{"formula": "H_i close to the Si(001)–Si2N2O boundary", "case": "8.4 Å into the Si from interface 1, bonded to 2 Si at charge +1, bonded to 1 Si at charge -1", "xc": "HISS", "remark": "one site in one model; the same calculation in HSE06 missed its lab check", "ε(+1/-1) − E_VBM, Si [eV]": 1.11}
{"formula": "W on the Si site near the interface of Si4O5N2 on Si(001)", "case": "z = 1.4 Å into a-Si4O5N2 (z = 0 at interface 2), bonding neighbors: 1 N, 3 O", "xc": "TASK", "remark": "one site in one model; the same calculation in HSE06 missed its lab check", "ε(+1/0) − E_VBM, Si [eV]": 0.35}
{"formula": "interstitial H near the interfaces of the Si(110)/SiO2/HfO2 stack", "case": "3.4 Å into Si from interface 1, upper Si(110)/SiO2 interface, 2 Si bonds at q = +1, 1 Si bonds at q = -1", "xc": "HISS", "remark": "one site in one model; its depth differs with its charge; the same calculation in HSE06 missed its lab check", "ε(+1/-1) − E_VBM, Si [eV]": 1.14}
{"formula": "Si vacancy near the SiO2/Si(111) interface", "case": "d = 3.8 Å into Si from interface 2, 4 bonded Si neighbours", "xc": "HSE06 hybrid DFT", "remark": "one site in one model; a metastable level; the defect moves or rebonds away from this site; a nearby site is lower; a lower state of another sort isn't counted; this method missed its lab check", "ε(+2/+1) − E_VBM, Si [eV]": 0.93, "Ec − E(+2/+1), Si [eV]": 0.19, "trap energy ET − EV for the +2/+1 transition, with respect to the a-SiO2 valence band [eV]": 4.58, "separation between the amorphous SiO2 conduction-band edge and the +2/+1 trap level, EC − Et [eV]": 2.89}
{"formula": "C on Si's site with added H near the interface of HfO2 on Si(001)", "case": "3.2 Å into the Si from interface 1, the upper (001) face of Si against HfO2", "xc": "r2SCAN meta-GGA", "remark": "one site in one model; a metastable level in HSE06; the same calculation in HSE06 missed its lab check", "ε(0/-1) − E_VBM, Si [eV]": 0.44}